Calculated properties

r2SCAN + spin-orbit coupling predicts that ScNi4 in C2/m has a MAE/V of 0.096 MJ/m³, a magnetocrystalline anisotropy energy of 0.0093 meV per magnetic atom, a magnetocrystalline anisotropy field μ₀H_A of 1.2 T and a magnetic hardness parameter √(K/(μ₀M_s²)) of 1.70.
r2SCAN+rVV10 with HSE06 band edges gives N on the O site in Ba₄O₃ in P4̄3m, no. 215 (in the growth limit that most favours this defect) a defect formation enthalpy with the Fermi energy at midgap of 0.32 eV.
r²SCAN predicts that LaPtSnH2 in P63/mmc has a Vzz at the Pt nucleus of -11.9 ×10²¹ V/m² and a Pt quadrupolar asymmetry parameter ηQ of 0.00.
r²SCAN gives CaMnNiP₂ in I4̄m2, no. 119 a paramagnetic Curie temperature θp of 354 K.
r²SCAN predicts that Nb2PtAu2 in Immm has a Vzz at the Pt nucleus of -13.2 ×10²¹ V/m² and a Pt quadrupolar asymmetry parameter ηQ of 0.90.
r2SCAN + spin-orbit coupling gives p-type carriers in PrTeCl in P4/nmm, no. 129 (remark: The undoped crystal's own electrons and holes change the coefficient by 10 μV/K or more up to 10¹⁸ per cm³ at 600 K and up to 10¹⁹ at 900 K, and the second set's often at heavier doping and lower temperature too. Those values hang on the gap, and on giving electrons and holes the same relaxation time. r2SCAN usually makes a gap too narrow. In the DFT code and without spin-orbit coupling, HSE06 gives these bands a gap of 1.01 eV) a Seebeck coefficient S at T = 900 K and doping concentration 1e+18 cm⁻³ of 13 μV/K.
r2SCAN + spin-orbit coupling gives Sr₂NiRh in R3m, no. 160 an orbital contribution to the Rh magnetic moment with spins oriented along the c axis of 0.014 μB and a Rh orbital moment for magnetization along the a axis of 0.025 μB.
r²SCAN gives Mg3Pt2Ag in P4/mmm a Vzz at the Pt nucleus of 11.2 ×10²¹ V/m² and a Pt quadrupolar asymmetry parameter ηQ of 0.00.
r2SCAN with HSE06 band edges predicts that Mn on the Hf site in Mg₂HfO₄ in C2/m, no. 12 (in the growth limit that most favours this defect) (remark: further charges may be stable) has a defect formation enthalpy with the Fermi energy at midgap of 1.27 eV.
r2SCAN with HSE06 band edges predicts that interstitial F in RbHfF₅ in Cmce, no. 64 (in the growth limit that most favours this defect) has a charge-state +1 formation energy (EF at the VB maximum) of 0.67 eV.
r²SCAN gives Ir-193 Moessbauer spectrometry of Hf₂V₃Ir in R3̄m, no. 166 a nuclear quadrupole splitting of Ir of -0.71 mm/s, a Vzz at the Ir nucleus of -4.64 ×10²¹ V/m² and an Ir quadrupolar asymmetry parameter ηQ of 0.00.
r2SCAN with HSE06 band edges gives S on the F site in MgAu₂F₈ in P2₁/c, no. 14 (4e (0.43, 0.7, 0.28)) a number of unpaired electrons in the +2 charge state of 1.
r2SCAN + spin-orbit coupling predicts that CoIr3 in C2/m has an orbital moment of Co with magnetisation in the [0.33 0 1] direction of 0.068 μB and an orbital moment of Co with magnetisation in the [1 0 −0.96] direction of 0.066 μB.
r2SCAN + spin-orbit coupling predicts that Pb₃MnBr₈ in C222, no. 21 has a Mn orbital moment for magnetization along the a axis of 0.013 μB and a Mn orbital moment for magnetization along the b axis of 0.013 μB.
r2SCAN and r2SCAN+rVV10 gives MgBeTe2 in Pmn21 (remark: signs depend on the cell's orientation) a r51 Pockels coefficient of 0.09 pm/V and a r13 Pockels coefficient of 0.09 pm/V.
r²SCAN predicts that Ba₂Pt₄AgZn₃ in P4̄m2, no. 115 has a Ba quadrupolar asymmetry parameter ηQ of 0.57 and a Vzz at the Ag nucleus of 0.28 ×10²¹ V/m².
r²SCAN predicts that Ir-193 Moessbauer spectrometry of SrIrSiO₆ in P312, no. 149 has a nuclear quadrupole splitting of Ir of 1.35 mm/s, a Vzz at the Ir nucleus of 8.71 ×10²¹ V/m² and an Ir quadrupolar asymmetry parameter ηQ of 0.13.
r²SCAN gives Sr₃Au₃Si in C2/m, no. 12 a Si quadrupolar asymmetry parameter ηQ of 0.88.
r²SCAN gives Au-197 Moessbauer spectrometry of CaAu₄Cd₂ in I4/mmm, no. 139 a nuclear quadrupole splitting of Au of 1.26 mm/s, a Vzz at the Au nucleus of 11.4 ×10²¹ V/m² and an Au quadrupolar asymmetry parameter ηQ of 0.49.
r2SCAN + spin-orbit coupling gives FeIrAl₂ in Fm3̄m, no. 225 a MAE/V of 1.02 MJ/m³ and a magnetocrystalline anisotropy energy of 0.32 meV per magnetic atom.
r²SCAN gives Sr2Ga in C2/m a total density of states (TDOS) at EF of 0.53 per eV per atom and an unenhanced Sommerfeld coefficient γ of 3.72 mJ/(mol K²).
r²SCAN predicts that Sr2Ir2CuSi3 in Amm2 has a ΔE_hull of 38 meV per atom.
r²SCAN gives Ag₃SbS₄ in I4̄2m, no. 121 a m_pol (holes) of 0.88 mₑ.
r²SCAN predicts that Cs4SrHg3F12 in Im-3m has a Vzz at the Hg nucleus of -5.59 ×10²¹ V/m².